DFT results

1. m-ZrO₂ (001) slab in vacuum (P21/c, 6 cation layers), 2×1 cell, bare, doped with 1 Ta for Zr and 1 N for O per 54 Å² cell, dopants in the middle layers: LDA on r2SCAN+rVV10 geometries (remark: not checked against measurements) E_sol (monoclinic TaON consumed, monoclinic ZrO₂ released) 0.603 eV per Ta, magnitude of the doping-induced change in the vacuum-level step 0.16 eV
2. a free-standing (001) film of 6 cation layers cut from polar orthorhombic (Pca21) Hf0.5Zr0.5O2, polar axis c, Hf and Zr in alternate planes, 1×2 cell, with 2 × (OH⁻ added on the positive face and H⁺ added on the negative face), doped with 1 Ta for Hf and 1 N for O per 53 Å² cell, dopants in the outermost cation layer at the polarization's positive face: r2SCAN+rVV10 (remark: not checked against measurements; includes a lasting rearrangement of the host) E_sol (monoclinic TaON consumed, monoclinic HfO₂ released) -0.923 eV per Ta